Simulation summary

Within GGA-PBEsol, ordered Sn₀.₅Ge₀.₅Se₀.₅Te₀.₅(11-20) (R3m) (4.2 Å slab) is found to have a surface formation energy of 0.3 J m-2.
GeSn₂N₄ (I-42d) was studied in LDA, where its enthalpy of formation equals -0.1 eV atom⁻¹.
Within PBE+D3(BJ), a 2D slab of ordered VOCl₀.₅Br₀.₅ (Pmm2) (2 ML) is found to have a cleavage energy of 0.3 J m-2.
Within PBEsol+U, ScCrFeCoO₆ (R3) is found to have a net magnetization of 1.2 μB/atom.
The (110) surface of bcc Fe (Im-3m) (5.9 Å film) was studied in GGA-PBEsol, where its net magnetization equals 2.5 μB/atom.
A slab cut parallel to the (100) plane of ZrO₂ (~8 Å thick, outermost O replaced by Se) was studied in PBE0@PBE, where its ionisation energy equals 7.3 eV.
ordered Ga₀.₆Al₀.₄P₀.₂Sb₀.₈(100) (Imm2) (4.2 Å slab) was studied in GGA-PBE (remark: doubtful: it includes the strain energy of another functional's geometry), where its surface formation energy equals 0.4 J m-2.
Within PBE0@PBE, a neutral S-on-Sn antisite (site 2 of 4) in Sn2S3Se (P3m1) (36-atom cell) is found to have a theoretical largest spacing between adjacent energy levels near the Fermi level of 2.090 eV and a theoretical ε(lowest unoccupied) − ε(highest occupied) of 2.090 eV.
AlNb₂ (P6₃/mmc) was studied in SevenNet-0 (machine-learned potential), where its mean atomic volume equals 17 A^3/atom.
CdSnSb₂(11-20) (P3m1) (6.9 Å slab) was studied in GGA-PBEsol, where its surface formation energy equals 0.4 J m-2.
Within GGA-PBEsol, Ta₃Ge₄Si₂(001) (C222) (6.7 Å slab) is found to have a surface formation energy of 2.0 J m-2.
InGaZnO₄(11-20) (R3m) (6.6 Å slab) was studied in LDA, where its ionisation energy equals 6.6 eV.
Within GGA-PBEsol, Al₃PAs₂(010) (Cc) (17.9 Å slab) is found to have an E_vac − E_CBM of 4.6 eV.
A slab cut parallel to the (110) plane of MnNi₂Si (~8 Å thick, outermost Mn replaced by Fe) was studied in r2SCAN+rVV10, where its theoretical E_g equals 0.0 eV.
ordered Al₀.₂₅Ga₀.₇₅As(010) (Cm) (9.9 Å slab) was studied in HSE06@PBE, where its theoretical E_g equals 1.9 eV. As measured, Al0.25Ga0.75As (alloy, F-43m) has a band gap of 1.81 eV (film, 300 K, direct, reflectivity).
Within r²SCAN, KAsF₆(11-20) (R-3) (7.4 Å slab) is found to have an ionisation energy of 10.1 eV.
GaAl₂N₃(11-20) (P-3m1) (5.8 Å slab) was studied in PBEsol+D3, where its ionisation energy equals 4.7 eV.
Within GGA-PBEsol, FePtSi₂ (P2₁) is found to have a bulk elastic modulus of 234 GPa.
A neutral O vacancy (next to 1 Al and 2 Si) in Ga₂Al₂SiO₈ (C2/m) (39-site supercell, all Δμ = 0 relative to the elemental phases) was studied in GGA-PBEsol, where its ΔE_f equals 6.0 eV.
Within r²SCAN, the (001) surface of wolframite InTaO4 (P2/c) (7.8 Å film) is found to have an E_vac − E_CBM of 3.6 eV.
Within GGA-PBE, LiY₃S₃TeSe (P-6) (remark: doubtful) is found to have an electron band mass of 0.60 m₀.
Within SevenNet-0 (machine-learned potential), Si3GeN4O2 (P1) is found to have a mean atomic volume of 13 A^3/atom.
ordered W₀.₅Mo₀.₅Si₂ (C2/m) was studied in GGA-PBEsol, where its enthalpy of formation equals -0.5 eV atom⁻¹.
CoNi₃Si₂(010) (P2₁/m) (7.3 Å slab) was studied in GGA-PBEsol, where its density of states within about 0.2 eV of the Fermi energy equals 0.704 states/eV per atom.
Within GGA-PBEsol, the (101) surface of Bi2O2S (I4/mmm) (10.9 Å film) is found to have a surface formation energy of 0.5 J m-2.
Pb₄SnS₂Se₃(11-20) (R-3m) (8.6 Å slab) was studied in GGA-PBE, where its E_vac − E_CBM equals 3.5 eV.
rock-salt KF(110) (3.8 Å slab) was studied in GGA-PBEsol, where its theoretical E_g equals 5.0 eV. In experiments on bulk KF (rock-salt, Fm-3m), the band gap is 11.0 eV (approximate).
A 2D slab of HfSn₂S₄Se₂ (Cm) (2 ML) was studied in PBE+D3(BJ), where its theoretical direct gap E_g,dir equals 1.073 eV.
Re3MoO12 (P4/mmm) was studied in GGA-PBEsol, where its density of states within about 0.4 eV of the Fermi energy equals 0.202 states/eV per atom.
CoPd(10-10) (R-3m) (3.8 Å slab) was studied in MEAM (force field), where its surface formation energy equals 1.9 J m-2.
A 2D slab of PtSeTe (P3m1) (2 ML) was studied in LDA (remark: doubtful), where its work function Φ equals 5.4 eV.
rhombohedral Bi2Se3 (R-3m) was studied in PBEsol+D3 (remark: doubtful: the gap is so narrow that the bands may be crossed or inverted), where its theoretical direct gap E_g,dir equals 0.124 eV. Measurements on it find a band gap of 0.3 eV (298 K).